{"formula": "iridium oxide (IrO2)", "sg": "No. 136", "case": "potassium impurity atoms dissolved, rich limits from the elemental reference phases or the onset of spontaneous vacancy formation, neglecting secondary compound phases", "xc": "PBEsol on r2SCAN geometries", "remark": "the same calculation in r2SCAN missed its lab check; this route is in doubt", "Ir-rich equilibrium activation enthalpy of diffusion via V_Ir, with its most stable site as the zero of energy [eV]": 6.95, "Q (V_Ir mechanism, equilibrium, O-rich, from the most stable site) [eV]": 4.29}
{"formula": "iridium monosilicide (IrSi)", "sg": "No. 62", "case": "silver impurity atoms dissolved, rich limits from the elemental reference phases or the onset of spontaneous vacancy formation, neglecting secondary compound phases", "xc": "RPBE on r2SCAN geometries", "remark": "the same calculation in r2SCAN missed its lab check; this route is in doubt", "Ir-rich equilibrium activation enthalpy of diffusion via V_Ir, with its most stable site as the zero of energy [eV]": 4.52, "Q (V_Ir mechanism, equilibrium, Si-rich, from the most stable site) [eV]": 3.19}